- Pt2Se3S in No. 164: DFT (LDA) (remark: doubtful: it includes the strain energy of another functional's geometry) mixing energy relative to PtS2 and PtSe2 in the P-3m1 structure 5.539 meV/atom